Q: What does DFT (PBEsol) give for CsK4CuO2Se [P4/mmm]?
A: The isotropic shear modulus μ (Hill approximation) is 11.28 GPa, the Hill Young's modulus EH is 29.50 GPa, the second-order elastic constant C11 is 45.12 GPa, the second-order elastic constant C12 is 11.46 GPa and the second-order elastic constant C13 is 14.63 GPa.